Task: estimate the r2SCAN+rVV10 result for Rb2ZrSe3 (Cmcm).
Answer: hole eff. mass (c direction) 0.26 m₀, mh* (∥ b) 1.3 m₀ and effective mass of holes in the a direction 19 m₀

Task: estimate the r2SCAN result for CaPd3Sb2 (C2/m).
Answer: N(EF) 0.41 per eV per atom